First-principles data

When a Ni dopant on a Mo site (NiMo) in 2H-MoTe2 is calculated with DD-RSH-CAM (remark: this charge state isn't settled), the d_NN(Ni–Te) at q = +1 is 2.67 Å, the magnitude of the Ni displacement from its lattice site for defect charge +1 is 0.05 Å, the d_NN(Ni–Te) at q = 0 is 2.68 Å, the magnitude of the Ni displacement from its lattice site for defect charge 0 is 0.01 Å, the d_NN(Ni–Te) at q = -1 is 2.66 Å and the magnitude of the Ni displacement from its lattice site for defect charge -1 is 0.06 Å.